Computed values

* uncoated wurtzite-phase ZnO (10-10), ordered monolayer of the phosphonic acid C11H25O4P (R-PO(OH)2 → RPO3H* + H*, R = 11-hydroxyundecyl, H* on a surface anion): r2SCAN+rVV10 on rev-vdW-DF2 geometries (remark: not checked against measurements; a small difference, which magnifies errors; at one density or more, a proton has passed between the heads, so the equation gives their average form) ΔE_rxn per additional molecule for a coverage change from 2.98 to 3.98 nm⁻² (exothermic if negative) -3.4 eV